Simulation summary

## SnZrPb₂O₆ in Fm-3m, #225
DFT (PBEsol) results
me*: 0.27 m₀

## Hf₂CaSrO₆ in I-42m, #121
DFT (r2SCAN) results
me*: 0.79 m₀

## Zn₂CdTe₃ in P3m1, #156, -2% strain applied along the [1-100] axis
PBEsol+D3 results
me*: 0.06 m₀

## Zr₃SrBa₂O₉ in P4/mmm, #123
vdW-DF-cx results
me*: 0.49 m₀

## HfSnO4 in Cmmm
DFT (LDA) results
me*: 0.36 m₀

## BaCsClBr₂ in P4/mmm, #123
LAK results
me*: 0.43 m₀

## SbP₄TaO₁₀ in Pc, #7, -1% (010) biaxial strain
DFT (PBE) results
me*: 2.04 m₀

## HfAsI in P3m1, #156
PBE+D3(BJ) results
me*: 0.47 m₀

## wurtz-stannite Cu₂MgSiSe₄
DFT (LDA) results
me*: 0.11 m₀

## bronze-phase TiO₂
GFN1-xTB (tight binding) results
remark: doubtful
me*: 2.45 m₀
expt.: TiO2 (anatase, I41/amd): electron mass = 1 m_e (smallest effective mass, slightly oxygen-deficient)

## Ta₂ScYO₈ in P2, #3, +0.5% (001) biaxial strain
DFT (LDA) results
me*: 1.77 m₀

## ScN in P6₃/mmc, #194, sheared by +2.25% between the [0001] and [1-100] axes
DFT (LDA) results
remark: doubtful: the gap is so narrow that the bands may be inverted
me*: 0.31 m₀

## Sr3P4 in Fdd2
PBE+D3(BJ) results
me*: 0.76 m₀

## Zn₄TeSe₃ in P-43m, #215
PBEsol+D3 results
me*: 0.10 m₀

## InGa3N4 in P3m1
WC results
me*: 0.11 m₀

## K2SeBr6 in Fm-3m, -1% uniaxial strain along [110]
PBEsol+D3(BJ) results
remark: doubtful
me*: 0.25 m₀

## Pt₃CaO₆ in Cmmm, #65
LAK results
me*: 2.32 m₀

## TiZrBa₂O₆ in P4/mmm, #123
DFT (PBEsol) results
remark: doubtful
me*: 0.65 m₀

## Ti₂SrBaO₆ in P4/mmm, #123
DFT (PBE) results
me*: 0.56 m₀

## CdS in P6₃mc, #186, with the lattice vectors of CdSe
DFT (PBE) results
me*: 0.10 m₀
expt.: unstrained CdS (hexagonal, P63mc): electron mass = 0.21 m_e

## fluorite ZrO₂
DFT (r2SCAN) results
me*: 0.85 m₀

## KScHf2O6 in Amm2
revPBE results
remark: doubtful
me*: 2.21 m₀

## GaAl₄YN₆ in P3m1, #156
DFT (PBEsol) results
me*: 0.32 m₀

## ZnCd₃Te₂Se₂ in Pm, #6
DFT (r2SCAN) results
me*: 0.11 m₀

## HfIn₂MgO₆ in P-3m1, #164, +1.5% strain applied along the [11-20] axis
DFT (r2SCAN) results
me*: 0.33 m₀

## In₂Zn₂CdO₆ in R3m, #160, -0.8% (11-20) biaxial strain
DFT (PBEsol) results
me*: 0.12 m₀

## ZrHfO₄ in Pc, #7, with the lattice vectors of HfTiO₄
DFT (PBEsol) results
me*: 0.78 m₀

## In4AlGaN6 in Cm
DFT (r2SCAN) results
me*: 0.10 m₀

## GaIn₃O₆ in R3, #146
RPBE results
me*: 0.18 m₀

## Ge₂Sc₂S₅ in P-3m1, #164
DFT (LDA) results
me*: 0.36 m₀

## SnHfSi₂O₈ in Pm, #6, +2% (001) biaxial strain
AM05 results
me*: 0.40 m₀

## ScGe₂SbTe₅ in P3m1, #156, -0.5% (0001) biaxial strain
DFT (PBE) results
remark: doubtful
me*: 0.25 m₀